α-cristobalite SiO2(101) with 4.9 single silanols per nm², band of the bend of OH bonded to Zn (one mode per cell) at the reacting site before the step Zn-O-H* + Hf(NMe2)4 → Zn-O-Hf(NMe2)3* + HNMe2 (earlier: ZnMe2 binds at O-H and loses Me as CH4, then H2O replaces the grafted group's Me with OH, releasing CH4), 1.6 nm² cell by r2SCAN+rVV10 (remark: such values missed their lab check in r2SCAN+rVV10) → harmonic frequency ω 792 cm⁻¹, harmonic wavenumber ν̃ of the deuterated analogue (D instead of H) 593 cm⁻¹